Simulation summary

Task: estimate the r2SCAN+rVV10 result for the Al$_2$CoNi$_2$ (10$\bar{1}$1) surface (R$\bar{3}$m, #166) (9.1 Å thin film).
Answer: magnetization M 0.33 μB/atom

Task: estimate the LDA result for a 2D slab of BrFeO$_3$Sr$_2$ (P4/nmm, #129) (layer count 2).
Answer: magnetization M 0.62 μB/atom

Task: estimate the HSE03 result for Co$_2$IrNi (P$\bar{6}$m2, #187).
Answer: magnetization M 1.43 μB/atom

Task: estimate the PBEsol+SOC result for CrGa$_2$Ir (Fm$\bar{3}$m, #225).
Answer: magnetization M 0.73 μB/atom

Task: estimate the r2SCAN result for BaMnFeP2 (I-4m2).
Answer: magnetization M 1.09 μB/atom

Q: What does AM05 give for Li2MgCoN2 (R3m) (remark: not the ground state)?
A: The magnetization M is 0.35 μB/atom.

Task: estimate the r2SCAN result for zircon-type ytterbium orthovanadate (remark: 4f moments left out).
Answer: magnetization M 0.00 μB/atom

Task: estimate the r2SCAN result for the (001) surface of Ni8Sb (I4/mmm) (7.2 Å film) (remark: doubtful).
Answer: magnetization M 0.50 μB/atom

Task: estimate the r2SCAN result for the (11-20) surface of Co5NiCu (R3m) (4.9 Å film).
Answer: magnetization M 1.47 μB/atom

Task: estimate the HSE12 result for a (100)-oriented slab of CoIr$_2$Ni (thickness ≈ 7 Å).
Answer: magnetization M 0.84 μB/atom

Task: estimate the HSE06 result for a sheet of MnSeF (P3m1) (2 layers).
Answer: magnetization M 1.33 μB/atom

Task: estimate the r2SCAN result for the AgAuMn (100) surface (I4mm, #107) (6.6 Å thin film).
Answer: magnetization M 1.50 μB/atom